Formula, Case, Method, Remark, Quadrupole coupling C_Q of ⁷¹Ga [MHz]
amorphous InGaZnO₄, "Ga atom (bonded to 5 O; 3.00 Å from the defect) at interstitial H (charge -1; as H on metal; nearest metals Zn at 1.7 Å, In at 2.1 Å, Zn at 2.9 Å, Ga at 3.0 Å and In at 3.2 Å)", HSE06 on r2SCAN geometries, such values missed their lab check; a learned potential made the glass; usually not the lowest form at this charge; includes a lasting rearrangement of the glass, 8.1